We ran DD-PBE0 on HSE06 geometries on the H(i)-Mg(Al) complex in α-Al2O3 in R-3c (charge +1, spin 1/2, about C1 symmetry, nucleus: O with 3 Al at 1.80 to 1.84 Å, 2.67 Å from the atom with the most spin) (remark: this charge is never the stable one) and found that its ¹⁷O isotropic hyperfine coupling constant is -5.65 MHz, its ¹⁷O axial hyperfine parameter b with A∥ = a + 2b is -4.48 MHz, its quadrupolar coupling constant χ of oxygen-17 is 3.74 MHz and its Voronoi spin population of the atom is 0.023 electrons.
When Ag(i) in quartz (O2Si) in P3_221 (charge 0, spin 1/2, about C2 symmetry, nucleus: O with 2 Si at 1.60 to 1.63 Å, 3.68 Å from the atom with the most spin, mean of 2 alike) is calculated with PBEsol on HSE06 geometries (remark: this charge is never the stable one), the ¹⁷O isotropic hyperfine coupling constant is -10.1 MHz, the ¹⁷O axial hyperfine parameter b with A∥ = a + 2b is -1.37 MHz, the quadrupolar coupling constant χ of oxygen-17 is -5.08 MHz and the Voronoi spin population of the atom is 0.010 electrons.
When S(O) in monoclinic HfO2 in P2_1/c (charge -1, spin 1/2, on the O site with 3 Hf at a mean 2.08 Å, about C1 symmetry, nucleus: O with 3 Hf at 2.02 to 2.15 Å, 2.15 Å from the atom with the most spin) is calculated with PBEsol on HSE06 geometries, the ¹⁷O isotropic hyperfine coupling constant is -1.38 MHz, the ¹⁷O axial hyperfine parameter b with A∥ = a + 2b is -1.76 MHz, the quadrupolar coupling constant χ of oxygen-17 is 1.24 MHz and the Voronoi spin population of the atom is 0.046 electrons.